DFT results

When CuAlBr4 (space group P-42c) is calculated with r2SCAN+rVV10, the number of 3d electrons per copper atom in filled states is 9.9, the mean energy of the filled copper 3d states measured from the valence band edge is -0.56 eV, the number of 3p electrons per aluminum atom in filled states is 1.6, the number of 4p electrons per bromine atom in filled states is 5.4 and the mean energy of the filled bromine 4p states measured from the valence band edge is -3.48 eV.